Calculated properties

Formula	Symmetry	Theory	Heat of formation [eV per atom]
MgMo2O4	Fd-3m, no. 227	PBEsol	-1.83